tetragonal Y₄GaS₃ (yttrium gallium sulfide) (I4/mmm) | r²SCAN | elastic constant C11: 204 GPa | elastic constant C12: 26.7 GPa | elastic constant C13: 24.8 GPa | elastic constant C33: 197 GPa | elastic constant C44: 40.0 GPa | elastic constant C66: 41.6 GPa
orthorhombic Ti₂CuSi₄ (titanium copper silicide) (Cmcm) | r²SCAN | elastic constant C11: 273 GPa | elastic constant C12: 73.6 GPa | elastic constant C13: 107 GPa | elastic constant C22: 212 GPa | elastic constant C23: 71.8 GPa | elastic constant C33: 285 GPa
monoclinic MgNiSi₂O₆ (C2/c) | r2SCAN+U | elastic constant C46: 14.6 GPa
orthorhombic Sr-Zn-Ga compound Sr₄ZnGa₃ (Imm2) | r²SCAN | elastic constant C44: 18.3 GPa | elastic constant C55: 16.8 GPa | elastic constant C66: 26.7 GPa